Calculated properties

GaS [P-6m2], positive charge carriers (holes) / HSE06 with spin–orbit coupling / Seebeck coefficient α for a doping density of 1e+21/cm³ at 900 K 78 μV/K
Ag2HgGeO4 [Fmm2], holes / HSE06 with spin–orbit coupling / Seebeck coefficient α for a doping density of 1e+18/cm³ at 900 K -366 μV/K / Seebeck coefficient α for a doping density of 1e+19/cm³ at 900 K 381 μV/K / Seebeck coefficient α for a doping density of 1e+20/cm³ at 900 K 427 μV/K / Seebeck coefficient α for a doping density of 1e+21/cm³ at 900 K 235 μV/K
K2ZnCr4O14·2H2O [P-1], positive charge carriers (holes) / HSE06 with spin–orbit coupling (remark: The holes are so heavy that they may hop rather than move in bands, which the calculation assumes) / Seebeck coefficient α for a doping density of 1e+18/cm³ at 900 K 832 μV/K / Seebeck coefficient α for a doping density of 1e+19/cm³ at 900 K 634 μV/K / Seebeck coefficient α for a doping density of 1e+20/cm³ at 900 K 436 μV/K / Seebeck coefficient α for a doping density of 1e+21/cm³ at 900 K 238 μV/K
SrLuCuS3 [Cmcm], holes / HSE06 with spin–orbit coupling / Seebeck coefficient α for a doping density of 1e+18/cm³ at 900 K 710 μV/K / Seebeck coefficient α for a doping density of 1e+19/cm³ at 900 K 512 μV/K / Seebeck coefficient α for a doping density of 1e+20/cm³ at 900 K 317 μV/K / Seebeck coefficient α for a doping density of 1e+21/cm³ at 900 K 144 μV/K
WNiP2 [P63/mmc], positive charge carriers (holes) / r2SCAN with spin–orbit coupling (remark: The undoped crystal's own electrons and holes change the coefficient by 10 μV/K or more up to 10²¹ per cm³ at 300 K, up to 10²¹ at 600 K and up to 10²¹ at 900 K, and the second set's often at heavier doping and lower temperature too. Those values, of which some even have their sign reversed, hang on the overlap, and on giving electrons and holes the same relaxation time. r2SCAN can close a real gap. HSE06 gives these bands no gap) / Seebeck coefficient α for a doping density of 1e+18/cm³ at 900 K -7 μV/K / Seebeck coefficient α for a doping density of 1e+19/cm³ at 900 K -7 μV/K / Seebeck coefficient α for a doping density of 1e+20/cm³ at 900 K -7 μV/K / Seebeck coefficient α for a doping density of 1e+21/cm³ at 900 K -4 μV/K
LaPdScSe3 [P21/m], positive charge carriers (holes) / r2SCAN with spin–orbit coupling (remark: The undoped crystal's own electrons and holes change the coefficient by 10 μV/K or more up to 10²⁰ per cm³ at 300 K, up to 10²⁰ at 600 K and up to 10²⁰ at 900 K, and the second set's often at heavier doping and lower temperature too. Those values, of which some even have their sign reversed, hang on the overlap, and on giving electrons and holes the same relaxation time. r2SCAN can close a real gap. HSE06 gives these bands a gap of 0.21 eV) / Seebeck coefficient α for a doping density of 1e+20/cm³ at 900 K -3 μV/K
CaBi2O4 [C2/c], holes / HSE06 / Seebeck coefficient α for a doping density of 1e+18/cm³ at 900 K 786 μV/K / Seebeck coefficient α for a doping density of 1e+19/cm³ at 900 K 588 μV/K / Seebeck coefficient α for a doping density of 1e+20/cm³ at 900 K 390 μV/K / Seebeck coefficient α for a doping density of 1e+21/cm³ at 900 K 195 μV/K
α-BaCaAlF7, positive charge carriers (holes) / HSE06 with spin–orbit coupling (remark: The holes are so heavy that they may hop rather than move in bands, which the calculation assumes) / Seebeck coefficient α for a doping density of 1e+18/cm³ at 900 K 840 μV/K / Seebeck coefficient α for a doping density of 1e+19/cm³ at 900 K 641 μV/K / Seebeck coefficient α for a doping density of 1e+20/cm³ at 900 K 443 μV/K / Seebeck coefficient α for a doping density of 1e+21/cm³ at 900 K 252 μV/K
LaAs2P3 [P21/m], positive charge carriers (holes) / HSE06 with spin–orbit coupling / Seebeck coefficient α for a doping density of 1e+18/cm³ at 900 K -2 μV/K
YPtGe2 [Immm], electron carriers / r2SCAN with spin–orbit coupling (remark: The undoped crystal's own electrons and holes change the coefficient by 10 μV/K or more up to 10²¹ per cm³ at 300 K, up to 10²¹ at 600 K and up to 10²¹ at 900 K, and the second set's often at heavier doping and lower temperature too. Those values, of which some even have their sign reversed, hang on the overlap, and on giving electrons and holes the same relaxation time. HSE06 gives these bands no gap) / Seebeck coefficient α for a doping density of 1e+20/cm³ at 900 K 7 μV/K
Ge(SeO3)2 [P21/c], holes / HSE06 with spin–orbit coupling (remark: The holes are so heavy that they may hop rather than move in bands, which the calculation assumes) / Seebeck coefficient α for a doping density of 1e+18/cm³ at 900 K 856 μV/K / Seebeck coefficient α for a doping density of 1e+19/cm³ at 900 K 658 μV/K / Seebeck coefficient α for a doping density of 1e+20/cm³ at 900 K 459 μV/K / Seebeck coefficient α for a doping density of 1e+21/cm³ at 900 K 261 μV/K
BiAsS3 [Pnma], positive charge carriers (holes) / r2SCAN with spin–orbit coupling (remark: The undoped crystal's own electrons and holes change the coefficient by 10 μV/K or more up to 10¹⁹ per cm³ at 900 K, and the second set's often at heavier doping and lower temperature too. Those values hang on the gap, and on giving electrons and holes the same relaxation time. r2SCAN usually makes a gap too narrow. HSE06 gives these bands a gap of 1.29 eV) / Seebeck coefficient α for a doping density of 1e+18/cm³ at 900 K 68 μV/K